{"compound": "NiCoSi4", "space_group": "P4/mmm", "system": "(101) face, 9.2 Å film", "method": "PBEsol", "surface energy [J/m^2]": 1.5}
{"compound": "SiGe", "space_group": "P1", "system": "neutral silicon vacancy (V_Si) (site 4 of 4), 32-atom cell, Si-rich", "method": "PBEsol", "formation enthalpy [eV]": 2.5}